[PBE+D3(BJ)] TaWSe4 (P-6m2), +1.5% uniaxial strain along [11-20]: mean transverse normal strain = -0.385 %